Computed values

compound  symmetry  method  static dielectric constant ε_0
Cs2Te2S  P21  r2SCAN+rVV10  9.1